{"compound": "orthorhombic BeBaO2", "space_group": "Cmce", "system": "(0 1 0) slab", "method": "r2SCAN+rVV10", "ionization energy (IE) calculated with a semilocal XC functional [eV]": 4.98, "electron affinity (semilocal DFT) [eV]": 0.40}
{"compound": "PdTi2O6", "space_group": "P42/mnm", "method": "r2SCAN", "net spin moment [μB/atom]": 0.00}
{"compound": "orthorhombic SnAu4Pd5", "space_group": "Cmmm", "system": "(1 5 1) slab", "method": "r2SCAN", "vacuum work function [eV]": 5.04}
{"compound": "VMoTc2", "space_group": "Fm-3m", "method": "r2SCAN", "ρ_calc [g/cm³]": 9.91, "decomposition energy ΔEd (compound minus competing phases) [meV per atom]": 31, "cohesive energy Ec [eV/atom]": 5.90, "total DOS at the Fermi energy [per eV per atom]": 0.80}
{"compound": "Zn4TeSeS2", "space_group": "I-4", "method": "HSE06", "calculated E_gap [eV]": 2.56}
{"compound": "orthorhombic CeBC", "space_group": "Cmcm", "method": "r2SCAN", "ρ_calc [g/cm³]": 6.62, "decomposition energy ΔEd (compound minus competing phases) [meV per atom]": 74, "cohesive energy Ec [eV/atom]": 6.40, "total DOS at the Fermi energy [per eV per atom]": 0.56}
{"compound": "Lu2Si4CN6", "space_group": "P21/c", "system": "(001) surface", "method": "r2SCAN", "surface formation energy [J m⁻²]": 2.27}
{"compound": "KLiTlGaF6", "space_group": "F-43m", "method": "r2SCAN", "bulk modulus K [GPa]": 54}
{"compound": "Ga2O3", "space_group": "Ia-3", "method": "r2SCAN", "bulk modulus K [GPa]": 213, "experiment": "Ga2O3 (β, C2/m): bulk modulus 185 GPa (single crystal)"}
{"compound": "BiCuF8", "space_group": "P-1", "system": "no spin", "method": "HSE06+D3", "ΔEf [eV/atom]": -1.55}
{"compound": "tetragonal AuNi12Mn3", "space_group": "P4/mmm", "method": "r2SCAN", "net spin moment [μB/atom]": 1.18}
{"compound": "inverse spinel magnesium ferrite", "space_group": "Imma", "method": "HSE06", "calculated smallest direct band-gap energy Eg,dir [eV]": 3.09}